Crystal & Space group & System & Theory & Phonon-limited resistivity at 300 K along the best direction in r2SCAN, with any correction for spin-orbit coupling [μΩ cm] & Ratio of the highest to the lowest resistivity by direction in r2SCAN, with any correction for spin-orbit coupling & Phonon-limited resistivity at 77 K by Ziman's formula [μΩ cm] & Rise of the phonon-limited resistivity with temperature at 300 K in r2SCAN, with any correction for spin-orbit coupling [% per K] & Drude lifetime of the electrons at 300 K in r2SCAN, with any correction for spin-orbit coupling [fs] & Plasma energy in r2SCAN, with any correction for spin-orbit coupling [eV] \\
\hline
zirconium nitride Zr2N & I4_1/amd & spin-orbit: if heavy & r²SCAN & 44.34 & 1.06 & 5.90 & 0.402 & 10.0 & 3.26 \\